Simulation summary

When atomic S adsorbed on α-quartz SiO2(0001) with 9.7 geminal silanols per nm² (coverage 0.70 per nm²) is calculated with r2SCAN+rVV10 (remark: at best metastable, as a reacted form is lower in r2SCAN+rVV10), the shortest bond from adsorbate S to surface O is 1.81 Å and the shortest donor-H-to-acceptor distance in O-H···S hydrogen bonds from the surface is 1.95 Å.